Calculated properties

[r²SCAN] orthorhombic palladium silicide (Pnma): spin polarization P of the electric current (P < 0 for minority spin) = 0.00 %, smallest unscreened plasma frequency for any polarisation direction = 3.67 eV, free-carrier plasma frequency along the direction where it is highest = 4.53 eV, resistivity–MFP product = 21.0 10⁻¹⁶ Ω m², minimum ρλ over the transport axes = 17.2 10⁻¹⁶ Ω m², ρ × λ (worst-case axis) = 29.7 10⁻¹⁶ Ω m²
[r²SCAN] CoAg3 (P4/nmm): cell volume per atom = 15.7 Å3/atom